Computed values

Task: estimate the r2SCAN result for GaIr (P63/mmc, no. 194).
Answer: density of states within about 0.2 eV of the Fermi level 0.208 states/eV per atom and mean Fermi velocity 5.690 10⁵ m/s

Task: estimate the LDA result for HgBaAsH (P4/nmm, no. 129) ((001)-plane biaxial strain: -1.5%, cell clamped out of plane).
Answer: density of states within about 0.2 eV of the Fermi level 0.117 states/eV per atom, energy relative to the unstrained cell 4.061 meV/atom and mean in-plane stress, positive in tension -2.009 GPa